Q: What does HSE12s give for the (10-10) face of CaAu2AgZn2 in P-3m1 (film 7.7 angstroms in thickness) (remark: doubtful)?
A: The DOS within ~0.2 eV of EF is 0.275 states/eV per atom.

Q: What does GGA-PBEsol give for SrYAu2Zn2 in P-3m1?
A: The DOS within ~0.2 eV of EF is 0.668 states/eV per atom.

Q: What does N12 give for a sheet of HfTiSSe3 in Pm (3 layers)?
A: The DOS within ~0.2 eV of EF is 0.152 states/eV per atom.

Q: What does GGA-PBEsol give for the (001) surface of Ta8Au in I4/mmm (5.1 Å film)?
A: The DOS within ~0.2 eV of EF is 1.306 states/eV per atom.

Task: estimate the HSE result for the (100) face of La2RhAl4Ge2 in I4/mmm (film 6.4 angstroms in thickness).
Answer: DOS within ~0.2 eV of EF 0.397 states/eV per atom

Q: What does r²SCAN give for the (110) surface of Sc5Sb4S in I4/mmm (5.7 Å film)?
A: The DOS within ~0.2 eV of EF is 0.407 states/eV per atom.

Q: What does r²SCAN give for the (10-10) face of IrPd2Te6 in P-31m (film 18.5 angstroms in thickness)?
A: The DOS within ~0.2 eV of EF is 0.445 states/eV per atom.

Q: What does GGA-PBEsol give for a (010) slab of Zr2PtGe (thickness: approx. 8 Å, indexing: ordered cell, substitution: Au for outermost Pt)?
A: The DOS within ~0.2 eV of EF is 0.885 states/eV per atom.